Calculated properties

Crystal & Case & Theory & Remark & Intrinsic coercive field for forward switching, from the steepest slope of the energy path [MV/cm] & Intrinsic switching field from the maximum slope of the energy path, backward [MV/cm] \\
\hline
polar orthorhombic HfO2 (space group 29) with cation-site Mg at 3.12% and compensating O vacancies on 1.56% of the O sublattice & no applied stress, one quasirandom Hf31MgO63 supercell, single-domain homogeneous reversal by way of the T phase (P4_2/nmc) & r2SCAN+rVV10 & this method missed its lab check; real films switch at far lower fields & 17.1 & 14.3 \\
wurtzite Al0.83Sc0.17N with 12.5% Gd on the cation sublattice & unstressed, one Al34Sc8Gd6N48 SQS, uniform polarity inversion across the flat-layer hexagonal state & r2SCAN+rVV10 & this method missed its lab check; real films switch at far lower fields & 19.3 & 21.6 \\
wurtzite-type GaN with scandium on 50% of the cation sites, filling adjoining basal planes sequentially & homogeneous ferroelectric switching via the layered hexagonal (h-BN-like) state, Ga24Sc24N48 supercell, zero external stress & r2SCAN meta-GGA & the same calculation in r2SCAN+rVV10 missed its lab check; real films switch at far lower fields & 17.8 & 17.8 \\
wurtzite Zn0.67Mg0.33O with 16.7% Be on the cation sublattice & unstressed, one Zn24Mg16Be8O48 SQS, uniform polarity inversion across the flat-layer hexagonal state & r2SCAN meta-GGA & the same calculation in r2SCAN+rVV10 missed its lab check; real films switch at far lower fields & 16.7 & 16.8 \\
wurtzite AlN co-doped with Ca (12.5% of cation sites) and Hf (12.5% of cation sites) & unstressed, one Al36Ca6Hf6N48 SQS, uniform polarity inversion across the flat-layer hexagonal state & r2SCAN+rVV10 & this method missed its lab check; real films switch at far lower fields & 20.9 & 19.2 \\
polar orthorhombic (Pca21) HfO2 & (001) film at -3% biaxial strain, uniform polarization reversal with oxygen crossing the cation planes, through Pbcm & r2SCAN+rVV10 & this method missed its lab check; real films switch at far lower fields & 17.5 & 17.5 \\
polar orthorhombic HfO2 (space group 29) with cation-site Ca at 3.12% and compensating O vacancies on 1.56% of the O sublattice & (111) epitaxial film, biaxial strain of +2%, alloy modelled by one Hf31CaO63 SQS, spatially uniform switching by oxygen transit through the metal planes, via Pbcm & DFT-LDA & the same calculation in r2SCAN+rVV10 missed its lab check; real films switch at far lower fields & 21.3 & 19.2 \\
Pca2_1 ZrO2:Nb with 12.5% Nb and 3.12% charge-compensating vacancies, both on the cation sublattice & at zero stress, one Zr27Nb4O64 SQS realization, spatially uniform switching, roles of polar and spacer layers exchanged & DFT-LDA & the same calculation in r2SCAN+rVV10 missed its lab check; real films switch at far lower fields & 11.1 & 7.9 \\
lanthanum- and scandium-doped Pca2_1 Hf0.5Zr0.5O2 with the two dopants on 3.12% and 3.12% of the cation sites respectively and 1.56% of the O sites vacant for charge compensation & at zero stress, one Hf15Zr15LaScO63 SQS realization, spatially uniform switching, roles of polar and spacer layers exchanged & r2SCAN meta-GGA & the same calculation in r2SCAN+rVV10 missed its lab check; another path to the same state is lower; real films switch at far lower fields & 13.3 & 11.5 \\
HfO2 (Pca2₁) doped with Te at 6.25% of the cation sublattice & no applied stress, one quasirandom Hf30Te2O64 supercell, single-domain homogeneous reversal by way of the T phase (P4_2/nmc) & GGA-PBEsol & the same calculation in r2SCAN+rVV10 missed its lab check; the tetragonal structure is distorted; real films switch at far lower fields & 22.0 & 22.2 \\
polar orthorhombic (Pca21) HfO2 with Ce on 6.25% of the cation sites & stress-free, one quasi-random Hf30Ce2O64 cell, uniform polarization reversal through the tetragonal structure & GGA-PBEsol & the same calculation in r2SCAN+rVV10 missed its lab check; real films switch at far lower fields & 15.8 & 15.4 \\
HfO2:(Gd,Nb) in the polar Pca2₁ phase, on 3.12% and 3.12% of cation sites respectively & 0 GPa, one Hf30GdNbO64 quasirandom supercell, spatially uniform +P to −P switching, cross-plane oxygen motion through Pbcm & DFT-LDA & the same calculation in r2SCAN+rVV10 missed its lab check; real films switch at far lower fields & 19.7 & 19.9 \\